Computed values

## the reaction RuCp2(g) + 9 O2(g) → Ru(s) + 8 CO2(g) + 2 CO(g) + 5 H2(g)
CCSD(T) with measured sublimation enthalpies results
reaction enthalpy at 298 K: -37.46 eV

## beta-SiC, Ru at the Si position, zero net charge
PBEsol (partly with r²SCAN force constants) + T-matrix and Boltzmann transport results
remark: the same calculation in r2SCAN missed its lab check; may not be converged in the phonon mesh; rough, as it's largely extrapolated to long waves; from a small supercell, whose images affect the defect strongly
lattice thermal conductivity at 300 K (1e21 defects/cm³): 71.2 W/(m K)

## amorphous MoO3 with 4.1 OH per nm² (a model of molybdenum's native oxide), reaction O-H* + MoO2(acac)2 → O-MoO2(acac)* + Hacac (MoO2(acac)2 = bis(acetylacetonato)dioxomolybdenum), 1.46 nm² cell, gas at 10 Pa
transition-state theory on HSE06-D3(BJ)//r²SCAN+rVV10 results
remark: not checked against measurements; a structure isn't fully relaxed; one patch of a glass that a learned potential made; with estimated vibrations
log10 of the rate constant of desorption of the gaseous product in s⁻¹ (250 °C): 12.2

## F interstitial in an amorphous In-Ga mixed oxide (In:Ga = 3:1 by moles of metal), site of a threefold-coordinated fluoride anion at charge -1, F bound to Ga at 2.02 Å and In at 2.39 and 2.44 Å, EF at the bottom of the conduction band, with respect to ½F₂
HSE06 (relaxed in HSE06) results
remark: a learned potential made the glass; not checked against measurements; one site in one model
formation energy (charge -1): -2.47 eV

## process NH₂OH + SiH(OSiH₃)₃ → Si(ONH₂)(OSiH₃)₃ + H₂ in the aqueous phase, undissociated species, c = 1 mol/L, pure H2O as implicit solvent only
LC-ωPBE-D3(BJ)/SMD//B3LYP-D4 results
remark: checked against only a few measurements
Gibbs energy of reaction at 25 °C: -67.6 kJ/mol

## surface-hydroxylated m-ZrO₂(-111) (4.5 OH_br/nm²), surface Zr atom (bonded to 7 O; 1.6 Å below the adsorbate-free surface's top heavy atom) beside reacted H2O2 (split into HO2 (on Zr) and H (on O)), coverage = 0.75/nm2
HSE06 ΔSCF on r²SCAN+rVV10 geometries results
remark: its lab check passed, but had no case like this; its calibration, in a metal, may not carry over; other products may be lower; less sure for a transition metal in a compound
core-level Zr 3d5/2 binding energy (from the vacuum level of the adsorbate-free surface, calibrated to one measured line): 185.92 eV

## bixbyite In₂O₃, H-O pair (Hᵢ–Oᵢ), charge -1, atom: O with 1 H at 0.97 Å, 3 In at 2.19 to 2.20 Å and 3 O at 2.43 to 2.44 Å, part of the defect
r2SCAN meta-GGA results
Bader charge of O (ground state): -1.26 e
change in the Bader charge of O (from the perfect crystal): 0.03 e

## CHCCHC* on Rh(111)
rev-vdW-DF2 results
net Bader charge on the adsorbate: -0.56 e
work function change on adsorption (one adsorbate per 1.01 nm²): -0.56 eV
highest harmonic wavenumber of the adsorbate: 3052 cm-1

## Nb monomer on the bare TiN(111) surface with Ti termination
rev-vdW-DF2 results
distance to the nearest Ti atom (at the easiest hop's saddle): 2.56 Å
height above the clean surface's outermost atom (at the easiest hop's saddle): 2.03 Å
Bader charge (at the easiest hop's saddle): -0.50 e
magnitude of its Hirshfeld spin moment (at the easiest hop's saddle): 1.86 μB

## gas-phase dissociative ionization e⁻ + TiCpH3 → TiH3 + Cp⁺ + 2 e⁻
PBE0-D3(BJ)//ωB97X-D3(BJ) results
remark: not checked against measurements
thermochemical threshold energy at 0 K: 12.12 eV

## C54 TiSi2(001) / 3 atomic planes of N-terminated rock-salt TiN(111) / bcc Mo(110) junction, stacked bottom to top, 7:18:20 surface unit cells, max. strain 3.1%, successive twists of 15° and 0° between close-packed directions, a < b < c setting
DFT (PBEsol) results
remark: the same calculation in r2SCAN missed its lab check; an idealized interface
work of adhesion (between the lower TiSi2 and the TiN): 3.27 J/m²
work of adhesion (between the TiN and the upper Mo): 5.42 J/m²

## gaseous Ta(NMe2)4, name: tetrakis(dimethylamido)tantalum
binary-encounter-Bethe (BEB) theory on Hartree-Fock orbitals with an ωB97M-V threshold results
remark: not checked against measurements; Hartree-Fock's electronic state may differ from DFT's
total electron-impact ionization cross section at 8 eV: 0.666 Å²
total electron-impact ionization cross section at 10 eV: 1.49 Å²
total electron-impact ionization cross section at 12 eV: 2.89 Å²
total electron-impact ionization cross section at 15 eV: 5.85 Å²
total electron-impact ionization cross section at 20 eV: 13.3 Å²
total electron-impact ionization cross section at 30 eV: 24.6 Å²

## the reaction CH3CHO* → CH3CO* + H* on Al-terminated RuAl(100)
rev-vdW-DF2 results
remark: not checked against measurements
reaction energy (each species adsorbed separately): 0.38 eV

## InGaZnO₄ (space group P2/m), Al-O pair (Al(Zn)–Oᵢ), Ga and Zn ordered in rows, charge +1, on the O site with 2 Ga at 1.89 to 1.90 Å and 2 Zn at 1.99 to 2.34 Å, atom: Al with 5 O at 1.81 to 1.91 Å, part of the defect
HSE06 ΔSCF on r²SCAN geometries results
remark: such values missed their lab check, which had only other elements
core-level Al 2p binding-energy shift (relative to Al on Ga's site at charge 0): 0.41 eV

## thermal ALD of Mo on Mo(110) from MoCp(CO)2(NO), then chd, doses: 10 Pa for 2 s then 100 Pa for 10 s, with 5 s purges, chd: 1,3-cyclohexadiene
a mean-field microkinetic model on RPBE//rev-vdW-DF2 (worse than guessing on published processes) results
remark: this model missed its lab check; the model has no sink for the precursor's carbon, so any that stays limits growth; no growth of Mo, with solid C favoured; that may be false, as this functional puts deposition too far uphill
net Mo growth per cycle (100 °C): 0.00 atoms/nm²
net Mo growth per cycle (200 °C): 0.00 atoms/nm²
net Mo growth per cycle (300 °C): 0.00 atoms/nm²

## gaseous As(vinyl)2, name: divinylarsenic
binary-encounter-Bethe (BEB) theory on Hartree-Fock orbitals with an ωB97M-V threshold results
remark: not checked against measurements
total electron-impact ionization cross section at 50 eV: 13.0 Å²
total electron-impact ionization cross section at 70 eV: 13.5 Å²
total electron-impact ionization cross section at 100 eV: 12.8 Å²
total electron-impact ionization cross section at 200 eV: 9.85 Å²
total electron-impact ionization cross section at 500 eV: 5.64 Å²
total electron-impact ionization cross section at 1000 eV: 3.39 Å²